r2SCAN+rVV10 predicts that monoclinic C$_4$H$_4$Li$_2$O$_6$ (dilithium tartrate) [C2] has a density of states effective mass for electrons of 5.5 m0, an effective conduction band density of states (300 K) of 3.2e+20 per cm³, a splitting between the lowest and second-lowest conduction bands of 0.01 eV, an effective mass of holes of 3.6 m0, a hole density-of-states effective mass of 6.7 m0 and a N$_V$ (300 K) of 4.3e+20 per cm³.
DFT-r2SCAN gives Ni3AuN [Cmmm] a ρλ product along the least favorable axis of 21.1 ×10⁻¹⁶ Ω m².
DFT-r2SCAN gives SrMgAg2Al2 [P-3m1] a Sr-4d N(E$_F$) per eV per Sr atom of 0.58, an Ag-4d N(E$_F$) per eV per Ag atom of 0.049 and an Al-3p N(E$_F$) per eV per Al atom of 0.58.
DFT-r2SCAN gives cubic LaMg$_2$Al [F$\bar{4}$3m] an interband contribution to ε$_2$ at 0.5 eV of 60, an interband contribution to ε$_2$ at 0.75 eV of 73, an interband contribution to ε$_2$ at 1 eV of 33, an interband contribution to ε$_2$ at 1.25 eV of 16, an interband contribution to ε$_2$ at 1.5 eV of 11 and an interband contribution to ε$_2$ at 2 eV of 36.